Simulation summary

With DD-PBE0 on HSE06 geometries, we obtain for a complex of a carbon interstitial defect and substitutional germanium in diamond cubic Si (No. 227) (charge +1, spin 1/2, about Cs symmetry, nucleus: Si with 4 Si at 2.34 to 2.36 Å, 3.28 Å from the atom with the most spin, mean of 2 alike) (remark: sensitive to the k-mesh; rough, as it's sensitive to the k-mesh; the isotropic part lacks core polarization) an isotropic ²⁹Si hyperfine coupling a of -22.7 MHz and an axial ²⁹Si hyperfine coupling b (A∥ = a + 2b) of -5.02 MHz.